Relaxed structures from a DFT study of a free-standing 0.43 nm thick (111) film of RhAl (Pm-3m); 5 atomic layers, both faces Al-terminated

They can include metastable forms, forms that only their symmetry keeps from distorting, and reference structures, such as a clean host or a free molecule. Many lattices were held, and may come from another functional.

A film (3 Al and 2 Rh atoms), relaxed in PBEsol:
5
Lattice="4.2107 0 0 2.1054 3.6466 0 0 0 18.4" pbc="T T F"
Al 4.211 2.431 7.587
Rh 0 0 8.346
Al 2.105 1.216 9.2
Rh 4.211 2.431 10.054
Al 0 0 10.813

A film (3 Al and 2 Rh atoms), relaxed in r2SCAN:
5
Lattice="4.2107 0 0 2.1054 3.6466 0 0 0 18.4" pbc="T T F"
Al 4.211 2.431 7.592
Rh 0 0 8.337
Al 2.105 1.216 9.2
Rh 4.211 2.431 10.063
Al 0 0 10.808
